Computed values

At the CHGNet 0.3.0 (machine-learned potential) level, magnesium cadmium tin oxide (MgCd3Sn4O8) (P3m1) shows an elastic modulus C11 of 51.58 GPa, an elastic modulus C12 of 47.95 GPa, an elastic modulus C13 of 31.99 GPa, an elastic modulus C33 of 53.93 GPa and an elastic modulus C44 of 6.51 GPa.
At the MACE-MPA-0 (machine-learned potential) level, the Ag-Cu-Sn compound Ag2CuSn (Fm-3m) shows an elastic modulus C11 of 69.10 GPa, an elastic modulus C12 of 83.34 GPa and an elastic modulus C44 of 29.02 GPa.
At the PET-OMat-S (machine-learned potential) level, manganese gold oxide (Mn3Au3O8) (R32) shows an elastic modulus C11 of 93.89 GPa, an elastic modulus C12 of 125.7 GPa, an elastic modulus C13 of 111.0 GPa, an elastic modulus C33 of 125.2 GPa and an elastic modulus C44 of -42.42 GPa.
At the CHGNet 0.3.0 (machine-learned potential) level, Ni3GeS4O (P-6m2) shows an elastic modulus C11 of 158.9 GPa, an elastic modulus C12 of 113.7 GPa, an elastic modulus C13 of 66.37 GPa, an elastic modulus C33 of 316.4 GPa and an elastic modulus C44 of -6.49 GPa.
According to ADP (force field), Nb (Fm-3m) (remark: doubtful: the cell is unstable against strain in DFT) has an elastic modulus C11 of 192.3 GPa, an elastic modulus C12 of 256.5 GPa and an elastic modulus C44 of 69.53 GPa.
At the PET-OMat-S (machine-learned potential) level, the Ti-Pt-Co compound Ti2PtCo (P4/mmm) shows an elastic modulus C11 of 183.6 GPa, an elastic modulus C12 of 186.9 GPa, an elastic modulus C13 of 141.5 GPa, an elastic modulus C33 of 210.9 GPa and an elastic modulus C44 of 33.76 GPa.
At the MACE-MPA-0 (machine-learned potential) level, magnesium copper oxide (MgCuO2) (P-6m2) shows an elastic modulus C11 of 143.2 GPa, an elastic modulus C12 of 153.4 GPa, an elastic modulus C13 of 105.0 GPa, an elastic modulus C33 of 260.5 GPa and an elastic modulus C44 of 68.76 GPa.
According to GFN1-xTB (tight binding), Ti (Im-3m) (remark: doubtful: the cell is unstable against strain in DFT) has an elastic modulus C11 of 107.5 GPa, an elastic modulus C12 of 153.2 GPa and an elastic modulus C44 of 93.84 GPa.
At the PBE level, fcc nickel shows an elastic modulus C11 of 278.9 GPa, an elastic modulus C12 of 158.7 GPa, an elastic modulus C44 of 132.3 GPa, a Poisson's ratio ν_H in the Hill approximation of 0.291, a v_L (polycrystal) of 6.041 km/s and a transverse acoustic velocity v_T in polycrystalline form of 3.279 km/s. Measurements on it find a C11 of 250 GPa (single crystal, 298 K, demagnetised), a C12 of 154.9 GPa (fcc, 298 K), a C44 of 124.7 GPa (cubic, single crystal, 298 K), a Poisson's ratio of 0.31 (fcc), a longitudinal speed of sound of 5.6 km/s (isotropic) and a transverse speed of sound of 3 km/s (approximate).
At the PBEsol level, cubic Ag2O (Pn-3m) shows an elastic modulus C11 of 89.45 GPa, an elastic modulus C12 of 87.30 GPa and an elastic modulus C44 of -2.07 GPa.
According to PET-OMat-S (machine-learned potential), WAl (P4/mmm) (on the lattice of TiAl) has an elastic modulus C11 of 214.6 GPa, an elastic modulus C12 of 97.30 GPa, an elastic modulus C13 of 130.3 GPa, an elastic modulus C33 of 180.5 GPa and an elastic modulus C44 of 63.20 GPa.
At the PET-MAD-S 1.6 (machine-learned potential) level, Ga4SbP4As (R3m) shows an elastic modulus C11 of 107.7 GPa, an elastic modulus C12 of 57.78 GPa, an elastic modulus C13 of 30.11 GPa, an elastic modulus C33 of 121.1 GPa and an elastic modulus C44 of -111.3 GPa.
At the PBE level, the Ti-Au compound TiAu (Pm-3m) (on the lattice of TiZn) (remark: doubtful) shows an elastic modulus C11 of 212.7 GPa.
According to PBEsol, NaCuHfN2 (P-4m2) (remark: doubtful) has an elastic modulus C11 of 192.2 GPa and an elastic modulus C12 of 104.7 GPa.
According to PET-MAD-S 1.6 (machine-learned potential), Rb2PbClF6 (Fm-3m) has an elastic modulus C11 of 4.63 GPa, an elastic modulus C12 of 29.06 GPa and an elastic modulus C44 of -3.21 GPa.
At the PBEsol level, TiO2 (titania) (P42/nmc) (remark: doubtful: the cell is unstable against strain in DFT) shows an elastic modulus C11 of 299.4 GPa, an elastic modulus C12 of 331.1 GPa, an elastic modulus C13 of 67.61 GPa, an elastic modulus C33 of 193.9 GPa and an elastic modulus C44 of -152.1 GPa.